Calculated properties

Calculations on the reaction OH* + PhPO3H2 → C6H6O3P* + H2O (with further changes of bonds; PhPO3H2 = phenylphosphonic acid) on amorphous HfO2 with 6.7 OH per nm² (1.19 nm² cell) with rev-vdW-DF2//r2SCAN+rVV10 (remark: r2SCAN+rVV10 missed its lab check on barriers; one patch of a glass that a learned potential made) yield an activation barrier (from the adsorbed state) of 0.08 eV and a transition-state energy (relative to the separated reactants) of -1.78 eV. Calculations on the reaction PH3(g) → PH2* + H* (dissociative adsorption) at two bonded surface atoms (bare Ge and bare Ge) on otherwise H-passivated Ge(110) surface (1.36 nm² cell) with HSE06-D3(BJ)//r2SCAN+rVV10 with a CCSD(T) cluster correction (remark: r2SCAN+rVV10 missed its lab check on barriers) yield an activation barrier (from the adsorbed state) of 1.04 eV, a transition-state energy (relative to the separated reactants) of 0.13 eV and a reverse barrier of 1.87 eV. With HSE06-D3(BJ)//r2SCAN+rVV10 with a ωB97M-V cluster correction, we obtain for the reaction H(g) + Cl* → HCl(g) (abstraction by a radical) at a surface Si atom on Cl-covered Si(111) (1.15 nm² cell) (remark: r2SCAN+rVV10 missed its lab check on barriers) an activation barrier (from the adsorbed state) of 0.51 eV, a transition-state energy (relative to the separated reactants) of 0.52 eV, a reverse barrier (from the adsorbed products) of 1.12 eV and an overall barrier (largest rise from any state to a later one, desorption included) of 0.52 eV. Calculations on the reaction Ta(NtBu)(NMe2)3 → Ta(NMe2)3* + NtBu* (Ta(NtBu)(NMe2)3 = (tert-butylimido)tris(dimethylamido)tantalum) on clean W(110) surface (1.13 nm² cell) with optB88-vdW//r2SCAN+rVV10 (remark: r2SCAN+rVV10 missed its lab check on barriers; crowded by its periodic images) yield an activation barrier (from the adsorbed state) of 0.83 eV and a transition-state energy (relative to the separated reactants) of -3.17 eV. Calculations on the reaction Ru(tmm)(CO)3 → Ru(tmm)(CO)2* + CO (Ru(tmm)(CO)3 = tricarbonyl(trimethylenemethane)ruthenium) on amorphous InGaZnO$_{4}$ surface bearing 6.9 OH groups per nm² (1.16 nm² cell) with ωB97M-V//r2SCAN+rVV10 (remark: r2SCAN+rVV10 missed its lab check on barriers; one patch of a glass that a learned potential made; the slab has a lower form) yield an activation barrier (from the adsorbed state) of 1.39 eV and a transition-state energy (relative to the separated reactants) of 0.58 eV. Calculations on the reaction APTES → C9H22NO3Si* + H* (by N-H scission, with the H going to the surface's N; APTES = (3-aminopropyl)triethoxysilane) on clean (100)-oriented TiN surface (1.16 nm² cell) with RPBE//r2SCAN+rVV10 (remark: r2SCAN+rVV10 missed its lab check on barriers; crowded by its periodic images) yield an activation barrier (from the adsorbed state) of 0.85 eV and a transition-state energy (relative to the separated reactants) of 1.53 eV. With ωB97M-V//r2SCAN+rVV10, we obtain for the reaction Mg(C5H5)2(g) + NH2* → NH(MgC5H5)* + C5H6(g) (exchange with a surface group; the two bonds swap partners) at a surface Al atom on AlN(0001) with co-adsorbed H on surrounding sites (H on three top atoms in four, a neighbouring Al bears H, 1.00 nm² cell) (remark: not checked against measurements; the surface rearranged as it relaxed) an activation barrier (from an intermediate) of 1.94 eV, a transition-state energy (relative to the separated reactants) of 0.26 eV and a reverse barrier (from an intermediate) of 1.58 eV. Calculations on the reaction P-O + H2O → P-OH + H-O of one molecule with one P-O bond in B- and P-doped silica glass with B:P:Si = 3:2:14 (simulated as Si$_{28}$B$_{6}$P$_{4}$O$_{75}$) (at the bond with the lowest transition state found) with PBE0-D3(BJ) on r2SCAN+rVV10 geometries (remark: barely checked against measurements; the glass is a bond-switching model; probably about 0.2 eV too low, to judge by coupled cluster on molecules; a higher saddle may lie on the way; the H passes by way of another atom; includes the molecule's move from another atom, where it may react more easily) yield an activation barrier (from the molecule's lowest state beside the bond) of 1.34 eV. Calculations on the reaction Ge2H6(g) + H* → GeH3* + GeH4(g) (exchange with a surface group; the molecule's Ge atom gives one of its own H atoms to the leaving group, and takes the surface's) at a surface Ge atom next to Si on H-covered Si(001)-2×1 (2.36 nm² cell) with HSE06-D3(BJ)//r2SCAN+rVV10 (remark: not checked against measurements) yield an activation barrier (from the adsorbed state) of 1.69 eV, a transition-state energy (relative to the separated reactants) of 1.16 eV, a reverse barrier (from the adsorbed products) of 1.85 eV and an overall barrier (largest rise from any state to a later one, desorption included) of 1.69 eV. With r2SCAN+rVV10, we obtain for the reaction SiMe2(NMe2)2 → SiMe2(NMe2)* + NMe2* (SiMe2(NMe2)2 = bis(dimethylamino)dimethylsilane) on amorphous TiO$_{2}$ surface bearing 4.1 OH groups per nm² (1.46 nm² cell) (remark: this method missed its lab check on barriers; a lower path may exist; one patch of a glass that a learned potential made) an activation barrier (from the adsorbed state) of 0.97 eV and a transition-state energy (relative to the separated reactants) of -0.41 eV. With r2SCAN+rVV10, we obtain for the reaction O-H* + HBpin → O-B(pin)* + H2 (HBpin = pinacolborane) on amorphous Al$_{2}$O$_{3}$ surface bearing 7.2 OH groups per nm² (1.11 nm² cell) (remark: this method missed its lab check on barriers; a higher saddle may lie on the way; includes a surface proton's move; one patch of a glass that a learned potential made; other bonds change too; the slab has a lower form) an activation barrier (from the adsorbed state) of 0.83 eV. With rev-vdW-DF2//r2SCAN+rVV10, we obtain for the reaction H2S(g) → SH* + H* (dissociative adsorption) at two atoms of one trimer (bare As and bare As) on clean InAs(111)B-2×2 (1.92 nm² cell) (remark: r2SCAN+rVV10 missed its lab check on barriers) an activation barrier (from the adsorbed state) of 1.46 eV, a transition-state energy (relative to the separated reactants) of 1.25 eV and an overall barrier (largest rise from any state to a later one) of 1.46 eV. Calculations on the reaction Al-O + H2O → Al-OH + H-O of one molecule with one Al-O bond in amorphous Al$_{3}$O$_{3}$N network (at one 1.74 Å bond picked for a low transition state, with the attacked Al bonded to 3 O and 1 N, and the leaving O to 3 Al at angles of 117° and 126° to the bond) with rev-vdW-DF2 on r2SCAN+rVV10 geometries (remark: barely checked against measurements; a learned potential made the glass; other bonds change too; probably about 0.2 eV too low, to judge by coupled cluster on molecules; the search is unsure in glasses with a metal; includes the molecule's move from another atom, where it may react more easily; the attacked bond doesn't fully break) yield an activation barrier (from the molecule's lowest state beside the bond) of 0.71 eV. With ωB97M-V//r2SCAN+rVV10, we obtain for the reaction GaCH3(g) + H* → GaH(CH3)* (insertion in a surface bond) at a surface N atom on H-covered GaN(000-1) (H on three top atoms in four, 1.05 nm² cell) (remark: not checked against measurements) an activation barrier (from the adsorbed state) of 1.40 eV, a transition-state energy (relative to the separated reactants) of 0.16 eV and a reverse barrier of 1.53 eV. With ωB97M-V//r2SCAN+rVV10 with a CCSD(T) cluster correction, we obtain for the reaction O-H* + SiMe3Cl → O-SiMe3* + HCl (first ligand exchange) on amorphous SiO2 with 4.1 OH per nm² (1.45 nm² cell) (remark: r2SCAN+rVV10 missed its lab check on barriers; one patch of a glass that a learned potential made; the reference surface relaxed to a lower form) an activation barrier (from the adsorbed state) of 1.38 eV, a transition-state energy (relative to the separated reactants) of 0.56 eV, a reverse barrier (from the adsorbed products) of 1.15 eV and an overall barrier (largest rise from any state to a later one, desorption included) of 1.38 eV. Calculations on the reaction MoO2Cl2 → MoO2Cl* + Cl* on bare cubic TaN(100), distorted (1.54 nm² cell) with r2SCAN+rVV10 (remark: this method missed its lab check on barriers; a higher saddle may lie on the way; a structure isn't fully relaxed; the ideal slab's distortion is peculiar to this cell; the saddle may be that of another motion) yield an activation barrier (from the adsorbed state) of 0.83 eV and a transition-state energy (relative to the separated reactants) of -5.92 eV. Calculations on the reaction benzaldehyde → C7H5O* + H* (by C-H scission) on bare Ru(0001) (1.01 nm² cell) with rev-vdW-DF2//r2SCAN+rVV10 (remark: r2SCAN+rVV10 missed its lab check on barriers) yield an activation barrier (from the adsorbed state) of 0.46 eV and a transition-state energy (relative to the separated reactants) of -2.88 eV. Calculations on the reaction C4H9S* → C4H8 + S* + H* at a full inhibitor layer of butanethiol (bound by BuSH + OH* → C4H9S* + H2O; 3.1 per nm²) on amorphous Ta$_{2}$O$_{5}$ surface bearing 4.7 OH groups per nm² (1.27 nm² cell) with HSE06-D3(BJ)//r2SCAN+rVV10 (remark: r2SCAN+rVV10 missed its lab check on layers' densities and losses; one patch of a glass that a learned potential made; the slab has a lower form) yield an activation barrier of 2.09 eV, a reaction energy (to the adsorbed products) of 1.46 eV, a reaction energy (to the separated products) of 2.01 eV and a desorption energy of the gaseous product of 0.55 eV. Calculations on the reaction O-H* + SiH2(NEt2)2 → O-SiH2(NEt2)* + HNEt2 (first ligand exchange) on hydroxylated monoclinic ZrO2(-111), with 4.5 bridging OH per nm² (1.33 nm² cell) with HSE06-D3(BJ)//r2SCAN+rVV10 (remark: r2SCAN+rVV10 missed its lab check on barriers; a higher saddle may lie on the way) yield an activation barrier (from the adsorbed state) of 0.44 eV, a transition-state energy (relative to the separated reactants) of -1.89 eV and an overall barrier (largest rise from any state to a later one, desorption included) of 1.50 eV. With RPBE//r2SCAN+rVV10, we obtain for the reaction C (second layer) + Si (top layer) → C (top layer) + Si (second layer) (direct exchange between the top two layers; the two bonded atoms swap places directly, with no adatom or vacancy to help) on H-passivated Si(001)-(2×1) with +3.0% biaxial in-plane strain (2.51 nm² cell) (remark: not checked against measurements; a spin crossing wasn't calculated; a structure isn't fully relaxed; its electronic state is in doubt) an activation barrier of 2.64 eV and a reverse barrier of 3.31 eV. Calculations on the reaction SiMe(NMe2)3 → SiMe(NMe2)2* + NMe2* (SiMe(NMe2)3 = tris(dimethylamino)(methyl)silane) on clean Cu(111) surface (0.88 nm² cell) with optB88-vdW//r2SCAN+rVV10 (remark: r2SCAN+rVV10 missed its lab check on barriers; crowded by its periodic images) yield an activation barrier (from the adsorbed state) of 1.58 eV and a transition-state energy (relative to the separated reactants) of 0.80 eV. Calculations on the reaction Si-H + NH3 → Si-NH2 + H2 of one molecule with one Si-H bond in hydrogenated amorphous silicon carbide (SiC:H) with 42% H (modelled as Si40C44H60) (at one 1.5 Å bond picked for a low product, with the attacked Si bonded to 1 H and 3 C, and the leaving H to 1 Si) with r2SCAN+rVV10 (remark: barely checked against measurements; the glass is a bond-switching model; other bonds change too; probably about 0.2 eV too low, to judge by coupled cluster on molecules; includes the molecule's move from another atom, where it may react more easily) yield an activation barrier (from the molecule's lowest state beside the bond) of 1.13 eV. With rev-vdW-DF2//r2SCAN+rVV10, we obtain for the reaction O-H* + Ru(PhEt)(Et-chd) → O-Ru(Et-chd)(PhEt·H)* (Ru(PhEt)(Et-chd) = (1-ethyl-1,4-cyclohexadiene)(ethylbenzene)ruthenium) on β-Si$_{3}$N$_{4}$(0001) with mixed OH/NH termination (6.0 and 6.0 groups per nm², respectively) (1.50 nm² cell) (remark: r2SCAN+rVV10 missed its lab check on barriers; a lower path may exist; the slab has a lower form) an activation barrier (from the adsorbed state) of 1.28 eV and a transition-state energy (relative to the separated reactants) of 0.52 eV. Calculations on the reaction Cl* + H* → HCl(g) (recombinative desorption) at the two atoms of one dimer (Si-Cl and Si-H) on H-precovered Si$_{0.25}$Ge$_{0.75}$(001)-(2×1), reaction site excepted (2.51 nm² cell) with RPBE//r2SCAN+rVV10 (remark: r2SCAN+rVV10 missed its lab check on barriers; one random arrangement of the alloy) yield an activation barrier of 2.38 eV, a reverse barrier (from the adsorbed products) of 0.00 eV and an overall barrier (largest rise from any state to a later one, desorption included) of 2.42 eV.